First-principles data

compound & symmetry & functional & remark & result \\
\hline
TbTe$_3$ & Cmcm & r²SCAN+rVV10 & 4f levels left out & E$_{exf}$ 23.5 meV Å⁻²; energy cost per atom of exfoliating a layer 55 meV/atom; single-layer electronic density of states at the Fermi energy 0.19 per eV per atom; work function of the layer 4.96 eV; monolayer thickness excluding van der Waals radii 9.12 Å \\
FeSi2O6 & C2/c & r²SCAN+U+rVV10 & - & E$_{exf}$ 14.4 meV Å⁻²; energy cost per atom of exfoliating a layer 19 meV/atom; IE (monolayer) 8.39 eV; electron affinity (EA) of a single layer 6.76 eV \\